Calculated properties

1. CrSnO4 [P21/c, no. 14]: PBE+U maximum site-projected spin moment 0.000 μ_B
2. TaSi5Ge6 [Pmm2]: PET-OMAD-S (machine-learned potential) shear modulus (VRH average) 28.06 GPa, VRH Young's modulus 74.98 GPa, VRH Poisson's ratio 0.336, polycrystalline longitudinal sound velocity 4.874 km/s, shear sound speed (polycrystalline) 2.421 km/s, elastic Debye temperature θ_D 289.2 K
3. chalcopyrite-type LiPN2, -1% equibiaxial strain in (001): optB88-vdW computed direct gap E_g,dir 4.730 eV
4. CaF2 (calcium fluoride) [Pnnm, no. 58]: DFT (PBEsol) elastic Debye temperature θ_D 392.7 K [lab value: CaF2 (Fm-3m): Debye temperature = 474 K (representative value)]
5. TaTi3Si4 [Pmmm, no. 47]: PET-OMAD-S (machine-learned potential) (remark: without LO-TO splitting) highest Γ-point phonon frequency 394 cm⁻¹
6. Cd3Mg3S5Se [Cm, no. 8]: DFT (PBEsol) average electron effective mass 0.18 mₑ
7. Hf2NbTiO8 [P-42m, no. 111]: DFT (r2SCAN) (remark: doubtful: the run may have ended in a false, metastable or unconverged electronic or spin state) density of states within about 0.4 eV of the Fermi energy 0.334 states/eV per atom, maximum site-projected spin moment 0.001 μ_B
8. CrPO2S2 [Cmmm, no. 65]: DFT (LDA) (remark: doubtful: it includes the strain energy of another functional's geometry) heat of formation -1.08 eV atom⁻¹
9. ZrSn3S8 [Pm, no. 6], lattice fixed to that of TiSn3S8: rev-vdW-DF2 (remark: doubtful: the gap is so narrow that the bands may be crossed or inverted) computed VBM–CBM gap 0.09 eV
10. AuAg2In [P3m1, no. 156], +2.4% biaxial strain parallel to (11-20), zero out-of-plane strain: DFT (PBE) (remark: doubtful) total density of states (TDOS) at E_F 0.295 states/eV per atom, mean Fermi speed 9.314 10⁵ m/s, energy difference ΔE with respect to the unstrained lattice 10.43 meV per atom
11. ordered Mg0.25Zn0.75O [P3m1, no. 156]: DFT (PBEsol) (remark: doubtful) mean clamped-ion dielectric constant 4.440, orientationally averaged refractive index in the long-wavelength limit 2.107
12. Sc4GeTe7 [P-3m1, no. 164]: DFT (r2SCAN) (remark: doubtful: it includes the strain energy of another functional's geometry) heat of formation -1.15 eV atom⁻¹